First-principles data

OH on the (321) surface of molybdenum precovered with 3.0 (CH3)3CN species per nm², A = 1.67 nm² by rev-vdW-DF2 (remark: this method missed its lab check on clean surfaces; the layer has a lower arrangement that the search missed; the search may have missed a lower arrangement of the layer) -> reaction energy of formation from gaseous H2O and gaseous H2 -1.64 eV
CCHCHCHO/Pt(111) adsorption system by optB88-vdW//rev-vdW-DF2 (remark: the same calculation in rev-vdW-DF2 missed its lab check) -> reaction energy to form it from the gases CH4, H2O and H2 4.77 eV
oxygen vacancy near the HfSiO4/Si(001) interface, 7.4 Å into the amorphous HfSiO4 from interface 2, the lower (001) face of Si against HfSiO4, at a site bonded to 1 Hf + 1 Si, Fermi level at the VBM of Si, against O2 molecules by HISS (remark: one site in one model; not converged with the cell's size; a lower structure may be missing; not checked against measurements) -> formation energy, charge state +2 5.58 eV
CH2OH adsorbed on Ru(0001) precovered with 1.9 (Cp) per nm², 1.59 nm² cell by r²SCAN+rVV10//rev-vdW-DF2 (remark: the same calculation in rev-vdW-DF2 missed its lab check on clean surfaces) -> reaction energy to form it from the gases CH4, H2O and H2 0.93 eV
interstitial H near the interface of SiO2 on Si(110), 3.0 Å into the amorphous SiO2 from interface 2, bonded to 1 O at charge +1, bonded to 1 Si at charge -1, Fermi level at the VBM of Si, against H2 molecules by r2SCAN meta-GGA (remark: one site in one model; its depth differs with its charge; not checked against measurements) -> formation energy, charge state -1 2.64 eV
V_O defect in the interface region of a-HfO2 on a-Al2O3, at a depth of 3.0 Å in amorphous Al2O3 from interface 1, 3-fold coordinated by Al, E_F = E_VBM of a-HfO2, relative to molecular O2 by HISS (remark: one site in one model; not converged with the cell's size; not checked against measurements) -> formation energy, charge state +1 2.03 eV
an O vacancy near the interface of GeO2 on Ge(110), 0.3 Å into the amorphous GeO2 from interface 1, at a site bonded to 2 Ge, Fermi level at the VBM of Ge, against O2 molecules by HISS (remark: one site in one model; not checked against measurements) -> formation energy, charge state 0 2.63 eV
O vacancy in amorphous In-Ga-Sn-Zn oxide (In:Ga:Sn:Zn = 2:1:1:2), averaged over sites, Fermi level at E_C, chemical potential from ½O2 by DD-PBE0 (remark: a learned potential made the glass; not checked against measurements; some of its traps are shallow in r2SCAN, and may ionise in a larger cell) -> formation energy of the defect in the 0 charge state 3.51 eV